First-principles data

When chalcopyrite AgGaS2 (I-42d) (on the r2SCAN structure) is calculated with LAK, the calculated minimum direct band gap is 2.00 eV. When it is measured, the band gap is 2.7 eV.